Calculated properties

PBE0 gives Li₆Cl₄IBr (Cmmm, no. 65) (remark: doubtful: it includes the strain energy of another functional's geometry) an excess enthalpy over a mechanical mixture of I4/mmm Li₃Cl₂Br and I4/mmm Li₃Cl₂I of 5.768 meV per atom.